compound, symmetry, case, method, remark, result, measured
LaCl3(10-10), -, "top La atom (originally bonded to 8 Cl) carrying 3 acac (the surface has 3 Cl fewer), 1.96 nm² cell", r2SCAN+rVV10, -, La Bader charge 2.24 e; total Bader charge of the ligands -2.13 e; distance the La atom is displaced outwards 0.32 Å; smallest bond length linking the lanthanum atom to the surface 2.98 Å; number of unbroken bonds between the La atom and the surface 5, -
"m-ZrO2 (001) slab in vacuum (P21/c, 8 cation layers)", -, with 2 H2O taken up on each face per 27 Å² cell, r2SCAN+rVV10, not checked against measurements, mean cation–O bond length for 2-coordinate O at the surface 2.05 Å; average Bader charge of 2-fold coordinated surface O -1.28 e; mean cation–O bond length for 3-coordinate O at the surface 2.11 Å; average Bader charge of 3-fold coordinated surface O -1.31 e; ⟨M–OH⟩ bond length for surface OH shared by 2 metal centers 2.20 Å; average Bader charge of surface OH bonded to 2 cations -0.71 e, -
gas-phase reaction Te(NMe2)2 + NH3 → Te(NH2)(NMe2) + HNMe2, -, -, ωB97M(2)//PBE0-D3(BJ), not checked against measurements; the barrier from the reactants' complex may be much higher, "enthalpy of activation at 298 K (one step, relative to separated reactants) 79.6 kJ/mol", -
"In-Ga-Zn oxide (amorphous, 10:1:1 metal atomic ratio)", -, "In atom (bonded to 5 O; to 6 O without the defect; 3.17 Å from the defect) at an O vacancy (charge +2; the missing O was bonded to 3 In; nearest metals In at 2.3 Å, In at 2.3 Å, In at 2.5 Å, In at 3.1 Å and In at 3.2 Å)", r2SCAN, "such values missed their lab check, which had only other elements; a learned potential made the glass", C_Q (e²qQ/h) of ¹¹⁵In 185 MHz; EFG tensor asymmetry 0.61, -
low-density a-InGaZnO4 (ρ = 4.75 g/cm³), -, "O atom (bonded to 1 In, 1 Ga and 1 Zn; 3.53 Å from the defect) at interstitial H (charge -1; as a hydroxyl; nearest metals Zn at 2.6 Å, Zn at 2.6 Å, In at 2.7 Å, Ga at 2.8 Å and Ga at 3.1 Å)", r2SCAN, "such values missed their lab check; a learned potential made the glass; metals trap two of the electrons, and in HSE06 such forms are almost never as stable as charge +1; the sign means little, as η is near 1", oxygen-17 quadrupolar coupling C_Q -4.66 MHz; EFG tensor asymmetry 0.98, -
gas-phase ion-pair formation e⁻ + B(NMe2) → B⁺ + NMe2⁻ + e⁻, -, -, B2GP-PLYP-D3(BJ)//ωB97X-D3(BJ), not checked against measurements, thermodynamic threshold (T = 0 K) 13.14 eV, -
NbSi2, P6422, "(10-11) surface, outer planes as cut: NbSi/Nb/NbSi/Si at depths of 0.0/0.6/1.2/1.7 Å", r2SCAN+rVV10//rev-vdW-DF2, not checked against measurements, workfunction 4.05 eV, NbSi2 (P6222): work function = 4.18 eV (298 K)
"Ge(SiH3)2(OH)-SiH3 + H2O2 reaction in water (Ge–Si bond oxidation, cluster model of SiGe)", -, "3 further explicit waters, etchant at 1 mol/L, multistep oxidation", B3LYP-D4/C-PCM, this method missed its lab check; ωB97M-V's barriers for Ge and SiGe are far above those from measured etch rates, G(top) − G(bottom) at 25 °C for the two points that set the ωB97M-V barrier 82.6 kJ/mol, -
"Br⁻ formation from gaseous PBr3 by electron-induced ion-pair dissociation, leaving PBr2⁺", -, -, PBE0-D3(BJ)//ωB97X-D3(BJ), not checked against measurements, thermodynamic threshold (T = 0 K) 7.80 eV, -
"Br⁻ formation from gaseous WCl4Br by electron-induced ion-pair dissociation, leaving WCl4⁺", -, -, B2GP-PLYP-D3(BJ)//ωB97X-D3(BJ), not checked against measurements, thermodynamic threshold (T = 0 K) 7.07 eV, -
3-cation-layer rutile (P42/mnm) GeO2(101) slab in vacuum, -, bare, r2SCAN+rVV10, not checked against measurements; it may have no barrier to the lower form; only metastable, mean cation–O bond length for 2-coordinate O at the surface 1.82 Å; average Bader charge of 2-fold coordinated surface O -1.22 e, -
t-Hf0.5Zr0.5O2:Tb (P42/nmc) with 12.5% Tb on the cation sublattice and 3.12% charge-compensating V_O on the O sublattice, -, "stress-free, one quasi-random Hf14Zr14Tb4O62 cell", LDA, "not checked against measurements; the tetragonal cell is distorted, and is tetragonal only on average; nearer to cubic than to tetragonal", smallest pseudocubic lattice constant 5.070 Å; length of the middle pseudocubic axis 5.078 Å; longest pseudocubic axis 5.080 Å, -
4H-SiC, P63mc, "Si on C's site next to interstitial H, 4H polytype, charge 0, spin 1/2, on the hexagonal site of C, about Cs symmetry, nucleus: Si with 3 C at 1.87 Å and 1 Si at 2.15 Å, 2.5 Å from the atom with the most spin, mean of 2 alike", HSE06, this charge is never the stable one, N↑ − N↓ in the atom's Voronoi cell 0.015 electrons; s contribution to the site's PAW-sphere spin magnetisation 0.004 electrons; l = 1 component of the spin population in the atom's PAW sphere 0.007 electrons, -
the Σ13 (320)[001] symmetric tilt grain boundary in fcc Ir, -, -, LAK + Landauer transport, the same calculation in r2SCAN missed its lab check, resistance-area product 0.349 fΩ m²; mean electron reflectivity 41.2 %; G/A (Landauer) 1.182 ×10¹⁵ S/m², -
gas-phase reaction ScPhCl2 → ScCl2 + Ph, -, -, a collision-limit estimate on PBE0-D3(BJ), not checked against measurements, "log10 k_∞ (s⁻¹), upper bound, 200 °C -17.4; log10 k_∞ (s⁻¹), upper bound, 300 °C -11.2; log10 k_∞ (s⁻¹), upper bound, 400 °C -6.8", -
wurtzite-structure GaN with 16.7% of its cation sites occupied by Gd, -, "(0001) film at -1% biaxial strain, one quasi-random Ga40Gd8N48 cell, single domain", r2SCAN+rVV10, not checked against measurements, stiffness matrix element C11 293 GPa; stiffness matrix element C12 142 GPa; stiffness matrix element C13 117 GPa; stiffness matrix element C33 304 GPa; stiffness matrix element C44 70 GPa, -
β-silicon nitride, -, "C_N-V_N associate, charge +1, spin 1/2, on the N site with 3 Si at a mean 1.74 Å and the N site with 3 Si at a mean 1.74 Å, about C1 symmetry, nucleus: Si with 3 N at 1.73 to 1.75 Å and 1 C at 1.85 Å, 1.85 Å from the atom with the most spin", PBEsol on HSE06 geometries, this charge is never the stable one, N↑ − N↓ in the atom's Voronoi cell 0.014 electrons, -
the aqueous cleavage of the Si-O bond of Si(OH)3-OHf(OH)3 (a cluster model of a silicate of Hf) by acid hydrolysis with H3O⁺, -, "3 further explicit waters, etchant at 1 mol/L, associative path", ωB97M-V/SMD//B3LYP-D4, "this method missed its lab check; the metal has fewer neighbors than in many solids, so may react far more easily than its film; the metal may hold too few waters; forms with a further bridge, which can be much lower, were left out", Gibbs free energy barrier at 25 °C (largest rise from the reactants or any preceding minimum) 75.0 kJ/mol; log10 of the Eyring rate constant per bond (s⁻¹) at 25 °C and 1 M etchant -0.3, -
"(Ca, Hf)-codoped w-GaN with Ca on 8.33% and Hf on 8.33% of cation sites", -, "(0001) film at +2% biaxial strain, one quasi-random Ga40Ca4Hf4N48 cell", r2SCAN+rVV10, -, average Born effective charge of N perpendicular to the c axis -2.72 e; mean Born dynamical charge of N along [0001] or [001] (c axis) -2.89 e, -
the gas-phase reaction vtms → Si(CH2)(CH3)2 + C2H4, -, "vtms: vinyltrimethylsilane, SiC5H12", r2SCAN+rVV10//PBE0-D3(BJ), the same calculation in ωB97M-V missed its lab check on main-group barriers, "ΔH‡(298 K), single step 333.5 kJ/mol", -
layered hexagonal (held flat) Al0.67Sc0.33N with Ti on 2.08% of the cation sites and C on 2.08% of the anion sites, -, "stress-free, one quasi-random Al31Sc16TiCN47 cell", r2SCAN, not checked against measurements, unit-cell dimension a 3.439 Å; lattice parameter c 4.295 Å, -
gallium phosphide (GaP), -, "H_i, in its lowest form at each charge", r2SCAN, not checked against measurements, "V_rel (q = +1, E_F = VBM) 11.7 Å³; relaxation volume ΔV_rel of the +1 charge state, Fermi energy at the conduction band edge 8.6 Å³; strain derivative of the defect formation energy, dE_f/dε, for biaxial tension in the (001) plane, q = +1, E_F at the VBM -74 meV/%; minimum ∂E_form/∂ε over orientations, uniaxial tension along [110] with lateral relaxation, charge state +1, Fermi level at E_v -52 meV/%; max. dE_f/dε over orientations (uniaxial stress ∥ [110], tensile ε > 0, q = +1, E_F = E_VBM) -20 meV/%", -
SiMe2Cl2 adsorbed on bare C54-TiSi2(001), -, "coverage 0.64 per nm², intact", rev-vdW-DF2, "the thin slab distorts; the surface is metastable, as it has a lower form; at best metastable, as a reacted form is lower in r2SCAN+rVV10", "min. d(Cl–Ti), adsorbate Cl to surface Ti 2.73 Å", -
a shorted capacitor of polar (Pca21) Hf0.5Zr0.5O2 (001) between W(110) electrodes, -, "8 cation planes thick, ordered alloy, bcc W strained to fit the film, abrupt single-domain model, polarization counted from cubic fluorite, with 1 O removed for each outermost cation at its top interface, polarized toward the top interface", PBEsol on r2SCAN+rVV10 geometries, not checked against measurements, electric field across the film thickness (negative when opposing the polarisation) -4.4 MV/cm, -
sp²-bonded amorphous BN with a single In interstitial, -, mean over cells' lowest sites, r2SCAN+rVV10 on r2SCAN geometries, not checked against measurements; the glass is a bond-switching model; charge or spin leaves the guest in some cells; inside a band, (1+/2+) defect level above the top of the valence band -0.53 eV, -
NO⁻ formation from Fe(CO)(NO)2 by gas-phase DEA with loss of neutral Fe(CO)(NO), -, -, B2GP-PLYP-D3(BJ)//ωB97X-D3(BJ), not checked against measurements, thermodynamic threshold (T = 0 K) 1.76 eV, -
Ti, P63/mmc, "in tension along [10-10], other stresses relaxed", r2SCAN, "in r2SCAN the structure is unstable, or nearly so, even before it's strained; run without spin, though a magnetic state lies lower at the highest stress", transverse strain perpendicular to the loading direction and to [-12-10] at 1% tensile strain -0.3 %; transverse strain perpendicular to the loading direction and to [-12-10] at 2.5% tensile strain -0.7 %; transverse strain perpendicular to the loading direction and to [-12-10] at 5% tensile strain -1.5 %; transverse strain perpendicular to the loading direction and to [-12-10] at 7.5% tensile strain -2.5 %; transverse strain perpendicular to the loading direction and to [-12-10] at 10% tensile strain -3.9 %; transverse strain perpendicular to the loading direction and to [-12-10] at 12.5% tensile strain -5.5 %, -
the aqueous cleavage of the Si-O bond of Si(OSiH3)(OH)2-OSiH3 (a cluster model of SiO2) by HO2⁻ (keeping its O-O bond), -, "3 further explicit waters, etchant at 1 mol/L, associative path", r2SCAN-D4/SMD//B3LYP-D4, this method missed its lab check, "Gibbs energy change ΔG for forming the prereaction complex from the separated reactants at 25 °C -22.8 kJ/mol; first transition-state free energy referenced to the reactants at infinite separation (silicon–oxygen bond formation, 25 °C) 22.0 kJ/mol; Gibbs free energy change for forming the intermediate adduct from the separated reactants at 25 °C -0.9 kJ/mol; ΔG‡(TS2) with respect to the separated reactants for Si–O bond scission at 25 °C 44.0 kJ/mol; Gibbs free energy of the product complex relative to the separated reactants at 25 °C -3.6 kJ/mol", -
the gas-phase reaction Te(NMe2)2 → TeH(NMe2) + MeN=CH2, -, -, r2SCAN-D4//PBE0-D3(BJ), not checked against measurements, one-step activation enthalpy at 298 K 155.1 kJ/mol, -
isolated Ge⁰–Pb⁰ atom pair, -, "lowest electronic state found, spin-unrestricted", scalar-relativistic r2SCAN, -, spin-squared expectation value ⟨S²⟩ at 1.4 Å 0.00; spin-squared expectation value ⟨S²⟩ at 1.5 Å 0.00; spin-squared expectation value ⟨S²⟩ at 1.6 Å 0.00; spin-squared expectation value ⟨S²⟩ at 1.8 Å 0.00; spin-squared expectation value ⟨S²⟩ at 2 Å 2.01; spin-squared expectation value ⟨S²⟩ at 2.2 Å 2.01, -
bare wurtzite ZnO(10-10), -, "Cl atom (in Cl3Hf; bonded to Hf) of the adsorbed product of the step HfCl4 → HfCl3* + Cl*, coverage 0.75 per nm²", r2SCAN ΔSCF on r2SCAN+rVV10 geometries, "its lab check passed, but had no case like this; the product may have lower forms", "Cl 2p3/2 BE (vs. E_vac of the adsorbate-free surface, one-point calibration to experiment) 204.79 eV", -
Si(001) surface with a 2×1 surface unit cell and H termination, -, "reaction SiHCl3(g) + H* → SiHCl2* + HCl(g) (exchange with a surface group; the two bonds swap partners) at a surface Si atom, 2.36 nm² cell", RPBE//r2SCAN+rVV10, not checked against measurements, "activation energy with respect to the adsorbed reactant 2.38 eV; ΔE_TS with reactants at infinite separation as reference 2.62 eV; reverse activation energy from the adsorbed products 1.33 eV; overall barrier height, largest energy difference between any state and a later, higher one, counting desorption 2.62 eV", -